First-principles data

r²SCAN predicts that calcite-type aluminium orthoborate (temp. 300 K) has a median mean free path (MFP) of heat-conducting phonons of 37 nm, a median v_g (heat carriers) of 5.8 km s⁻¹ and a median lifetime of heat-carrying phonons of 6.5 ps.